Computed values

According to r²SCAN-D4//ωB97X-D3(BJ), the gas-phase dissociative electron attachment e⁻ + BH(NMe3) → B(NMe3) + H⁻ (remark: not checked against measurements; a ground state's spin is unsure) has a thermochemical threshold energy at 0 K of 2.77 eV.
According to HSE06 on r²SCAN geometries, an In atom (with a share of the trapped electrons; neighbours O at 2.15, 2.18, 2.19 and 2.20 Å; nearest metal In at 2.97 Å; 2.79 Å from the defect) at interstitial H (charge -1; as a hydroxyl; nearest metals In at 2.5 Å, In at 2.7 Å, In at 2.7 Å, In at 2.7 Å and In at 2.8 Å) in non-crystalline In-Ga oxide of metal composition In:Ga = 3:1 (remark: such values missed their lab check, which had only other elements; a learned potential made the glass; it may ionize in a larger cell; metals trap two of the electrons, and in HSE06 such forms are almost never as stable as charge +1) has a quadrupole coupling C_Q of ¹¹⁵In of 269 MHz and a field-gradient asymmetry η of 0.24.